First-principles data

An F atom (bonded to C; one of 2 alike) of intact adsorbed CHF3 on bare alpha-Al2O3 (0001) (θ = 0.73 nm⁻²) was studied in r2SCAN on r2SCAN+rVV10 geometries, where its ground-state Bader charge of F equals -0.67 e, its Bader charge on F in the core-hole state, including the charge of the hole equals 0.08 e and its adsorbate's uptake of Bader electrons in response to core ionisation (overstates the charge transfer) equals 0.09.
Within r2SCAN on r2SCAN+rVV10 geometries, an F atom (in C2HF3O2; bonded to C; one of 3 alike) of reacted CF3COOH (turned into C3H4F3O2 (with CH3 from the slab, on Si)) on silylated SiO2 (α-cristobalite, (101) face) with 2.4 –OSi(CH₃)₃ and 2.4 residual OH per nm² (θ = 0.61 nm⁻²) (remark: one of several forms of this termination; other products may be lower) is found to have a ground-state Bader charge of F of -0.67 e, a Bader charge on F in the core-hole state, including the charge of the hole of 0.07 e, an adsorbate's uptake of Bader electrons in response to core ionisation (overstates the charge transfer) of 0.13 and a range of initial-state F 1s core-level shifts among like atoms (max − min) of 0.08 eV.